Calculated properties

Q: What does PET-OMat-S (machine-learned potential) give for layered hexagonal AlN (P63/mmc before relaxation)?
A: The energy relative to wurtzite is 114.6 meV per atom.

Q: What does PET-OMat-S (machine-learned potential) give for GaN in P63/mmc, No. 194?
A: The energy relative to wurtzite is 605.5 meV per atom.